Simulation summary

non-crystalline InGaZnO$_{4}$, O atom (bonded to 1 In, 1 Ga and 2 Zn; 3.49 Å from the defect) at an O vacancy holding one H (charge -1; as H on metal; the missing O was bonded to 2 In and 1 Zn; nearest metals In at 2.0 Å, In at 2.1 Å, Zn at 2.4 Å, Ga at 2.8 Å and Ga at 2.9 Å); r²SCAN (remark: such values missed their lab check; a learned potential made the glass; metals trap two of the electrons, and in HSE06 such forms are almost never as stable as charge +1); nuclear quadrupole coupling constant C_Q of ¹⁷O: 1.66 MHz; EFG tensor asymmetry: 0.76